DFT results

| Compound | Space group | Case | Method | Remark | Result | expt. |
|---|---|---|---|---|---|---|
| beta-Ga2O3 | C2/m | N on O's site next to S on O's site, in its lowest form at each charge | DD-r²SCAN | its two charges lie on unlike sites or axes; not checked against measurements | (3+/1+) CTL above the VBM 1.89 eV; pressure coefficient of ε(+3/+1) − E_V -5 meV/GPa; pressure coefficient of the (+3/+1) transition level relative to the conduction band, as depth below the CBM 50 meV/GPa | - |
| baddeleyite-type hafnium oxide | - | S_O–F_O pair, global-minimum configuration found for each charge state | r2SCAN | the pair may not be bound; not checked against measurements | (3+/1+) CTL above the VBM 1.03 eV; pressure coefficient of ε(+3/+1) − E_V -16 meV/GPa; pressure coefficient of the (+3/+1) transition level relative to the conduction band, as depth below the CBM 21 meV/GPa | - |
| Mg3CdTe4 | P-43m, #215 | Nb_Cd center, alloy with an ordered atomic arrangement | HSE06 | spin-orbit coupling matters here, and is left out; less sure for a partly filled d or f shell; a charge may not be stable; the host's gap may be too narrow | (2+/1+) CTL above the VBM 0.20 eV; (2+/1+) CTL below the CBM 2.56 eV | - |
| 3C-silicon carbide | F-43m, #216 | V_Si–P_Si pair, global-minimum configuration found for each charge state | HSE06 | the spin is unsure; not checked against measurements | (0/1-) CTL above the VBM 1.92 eV; pressure coefficient of ε(0/-1) − E_V 0 meV/GPa; pressure coefficient of the (0/-1) transition level relative to the conduction band, as depth below the CBM -3 meV/GPa | - |
| HZO (HfZrO4) | Pc, #7 | V_O–Si_Hf pair, O site, 2 Hf + 1 Zr neighbours at a mean 2.11 Å, net moment 0 μB at charge 0 and 1 μB at charge -1, metastable form at charge 0 | HISS | this method missed its lab check | (0/1-) CTL above the VBM 5.32 eV; (0/1-) CTL below the CBM 1.17 eV | - |
| GaAl7N8 | Cm | Re on Al's site, an ordered alloy, on the 4b site with 4 N neighbours at a mean 1.89 Å | DD-RSH-CAM | spin-orbit coupling matters here, and is left out; less sure for a partly filled d or f shell | (4+/3+) CTL above the VBM 0.43 eV; (4+/3+) CTL below the CBM 5.56 eV; (3+/2+) CTL above the VBM 0.95 eV; (3+/2+) CTL below the CBM 5.03 eV; (2+/1+) CTL above the VBM 2.82 eV; (2+/1+) CTL below the CBM 3.16 eV | - |
| diamond cubic silicon | - | Cr_i–Zn_Si pair, global-minimum configuration found for each charge state | HSE06 | - | (1+/0) CTL above the VBM 0.42 eV; pressure coefficient of ε(+1/0) − E_V 0 meV/GPa; pressure coefficient of the (+1/0) transition level relative to the conduction band, as depth below the CBM -18 meV/GPa | - |
| calcium fluoride (CaF2) | Fm-3m, #225 | Au_i center | DD-RSH-CAM | a lower state may be missing; the guest may have taken a host atom's site; spin-orbit coupling matters here, and is left out; less sure for a partly filled d or f shell; the host's gap may be too wide; this method missed its lab check | (2+/1+) CTL above the VBM 5.13 eV; (2+/1+) CTL below the CBM 8.21 eV; (1+/1-) CTL above the VBM 8.87 eV; (1+/1-) CTL below the CBM 4.47 eV | - |
| hexagonal lanthanum oxide | - | Ti_La center, spin-polarized, total moment 1 μB at charge state 0 and 0 μB at charge state -1, not the lowest-energy structure but a metastable one at charge state 0 | r2SCAN | the spin is unsure; this method missed its lab check | (0/1-) CTL above the VBM 3.81 eV; (0/1-) CTL below the CBM 0.42 eV | - |
| 3R-MoS2 | R3m | Li on Mo's site | r²SCAN+rVV10 with HSE06 band edges | a charge may not be stable; an unsure finite-size correction | (2-/3-) CTL above the VBM 1.38 eV; (2-/3-) CTL below the CBM 0.05 eV | - |
| zirconium silicate (ZrSiO4) | I41/amd, #141 | Ag_i center | r²SCAN with HSE06 band edges | a lower state may be missing; less sure for a partly filled d or f shell; the carriers may be the host's own; an unsure finite-size correction; the host's gap may be too narrow | (3+/2+) CTL above the VBM 0.53 eV; (3+/2+) CTL below the CBM 5.92 eV | - |
| rhombohedral perovskite lanthanum aluminate | - | N_O–N_O pair, global-minimum configuration found for each charge state | HSE06 | not checked against measurements | (4+/3+) CTL above the VBM 1.08 eV | - |
| zincblende zinc sulfide | F-43m, #216 | F_S center | HSE06 | the host's gap may be too narrow; this method missed its lab check | (1+/1-) CTL above the VBM 2.64 eV; (1+/1-) CTL below the CBM 0.74 eV | - |
| CuAu-type InGaAs2 | - | Ta_Ga center, alloy with ordered site occupancies, energetically preferred defect structure taken separately for each charge | r2SCAN | not checked against measurements | (2+/1+) CTL above the VBM 0.03 eV; pressure coefficient of ε(+2/+1) − E_V -25 meV/GPa; pressure coefficient of the (+2/+1) transition level relative to the conduction band, as depth below the CBM 121 meV/GPa | - |
| B1 magnesium oxide | - | Na_Mg–Li_Mg pair, global-minimum configuration found for each charge state | DD-r²SCAN | the pair may not be bound; not checked against measurements | (1-/2-) CTL above the VBM 2.12 eV; pressure coefficient of ε(-1/-2) − E_V 7 meV/GPa; pressure coefficient of the (-1/-2) transition level relative to the conduction band, as depth below the CBM 58 meV/GPa | - |
| tungsten trioxide (WO3) | P21/c, #14 | Mn_i center | HSE06 | a lower state may be missing; a less sure level; less sure for a partly filled d or f shell; the host's gap is unsure; this method missed its lab check | (4+/3+) CTL above the VBM 1.24 eV; (4+/3+) CTL below the CBM 1.93 eV; (3+/2+) CTL above the VBM 1.50 eV; (3+/2+) CTL below the CBM 1.67 eV | - |
| additional indium atom in the amorphous Zn2SiO4 matrix | - | ground-state site in each structural model, averaged over models | PBEsol on r²SCAN geometries | not checked against measurements; a learned potential made the glass; a charge between them is left out, as it didn't stay on the guest | (3+/1+) CTL above the VBM 1.45 eV | - |
| wurtzite aluminum nitride | P63mc, #186 | V_Al–Mg_Al pair, spin-polarized, total moment 1 μB at charge state +1 and 2 μB at charge state 0, not the lowest-energy structure but a metastable one at charge state 0 | DD-r²SCAN | one charge is never the lowest (negative U); the same atoms are lower as another defect; the spin is unsure; may be a broken-symmetry spin state | (1+/0) CTL above the VBM 0.85 eV; (1+/0) CTL below the CBM 5.80 eV | - |
| alpha-quartz germanium dioxide | P3121, #152 | Ag_Ge center | HSE06 | less sure for a partly filled d or f shell; the host's gap may be too narrow | (1+/1-) CTL above the VBM 2.35 eV; (1+/1-) CTL below the CBM 3.23 eV; (1-/2-) CTL above the VBM 4.25 eV; (1-/2-) CTL below the CBM 1.34 eV; (2-/3-) CTL above the VBM 5.14 eV; (2-/3-) CTL below the CBM 0.45 eV | - |
| Ge4Se3S | P-1, #2 | Ir_Ge center, ordered alloy, 2i site coordinated by 1 S and 2 Se, mean distance 2.53 Å | DD-RSH-CAM | spin-orbit coupling matters here, and is left out; less sure for a partly filled d or f shell; a charge may not be stable | (1+/0) CTL above the VBM 0.66 eV; (1+/0) CTL below the CBM 0.76 eV; (0/1-) CTL above the VBM 0.80 eV; (0/1-) CTL below the CBM 0.61 eV; (1-/2-) CTL above the VBM 1.16 eV; (1-/2-) CTL below the CBM 0.26 eV | - |
| beta-Si3N4 | P63/m | C on Si's site next to C on Si's site, net spin 1 μB at charge +1 and 0 μB at charge 0, in a metastable form at charge 0 | HISS | the pair isn't bound at some charges; this method missed its lab check | (1+/0) CTL above the VBM 2.03 eV; (1+/0) CTL below the CBM 4.59 eV | - |
| monoclinic zirconia | - | Ti_Zr–C_O pair, global-minimum configuration found for each charge state | HSE06 | its two charges lie on unlike sites or axes; not checked against measurements | (4+/2+) CTL above the VBM 2.49 eV; pressure coefficient of ε(+4/+2) − E_V -35 meV/GPa; pressure coefficient of the (+4/+2) transition level relative to the conduction band, as depth below the CBM 32 meV/GPa | - |
| Si2CN4 | Aea2 | Mg on C's site | DD-RSH-CAM | - | (3+/2+) CTL above the VBM 2.63 eV; (3+/2+) CTL below the CBM 4.83 eV; (1-/2-) CTL above the VBM 4.44 eV; (1-/2-) CTL below the CBM 3.02 eV | - |
| zincblende gallium arsenide | - | Mo_Ga center, global-minimum configuration found for each charge state | DD-r²SCAN | the spin is unsure | (0/1-) CTL above the VBM 1.25 eV; pressure coefficient of ε(0/-1) − E_V -3 meV/GPa; pressure coefficient of the (0/-1) transition level relative to the conduction band, as depth below the CBM 117 meV/GPa | GaAs (F-43m): defect level below the conduction band = 0.806 eV (for Mo, acceptor, substitutional, Ga site uncertain, luminescence) |